{"formula": "Cu2Pt3", "sg": "#164", "case": "(10-10)-oriented surface, 4.7 Å thick film", "xc": "r2SCAN+SOC", "work function [eV]": 5.23}
{"formula": "VCaRbCl6", "sg": "#149", "xc": "DFT (PBEsol)", "largest atomic spin magnetic moment [μB]": 1.696}